GdFe4P12 (Im-3) | PBE+U | ΔEf: -0.61 eV atom⁻¹